Compound	Symmetry	Method	Remark	Energy relative to the Pca21 structure [meV/atom]
monoclinic HfO2	P21/c	LAK	doubtful: it includes the strain energy of another functional's geometry	-25.46